Compound, Symmetry, System, Method, Result
zinc-blende boron nitride, -, Al on the B site (Al_B), DD-RSH-CAM, "distance from the Al atom to its nearest neighbour, N (charge 0) 1.75 Å; displacement of the Al atom from the lattice site (charge 0) 0.00 Å"
wurtzite InN, P63mc, interstitial Al, DD-RSH-CAM, "distance from the Al atom to its nearest neighbour, N (charge +3) 1.86 Å"
Ta3N5, Cmcm, "Al on Ta's site, on the 8f site with 6 N neighbours at a mean 2.09 Å", HSE06, "distance from the Al atom to its nearest neighbour, N (charge +2) 1.89 Å; displacement of the Al atom from the lattice site (charge +2) 0.61 Å; distance from the Al atom to its nearest neighbour, N (charge -2) 1.93 Å; displacement of the Al atom from the lattice site (charge -2) 0.02 Å"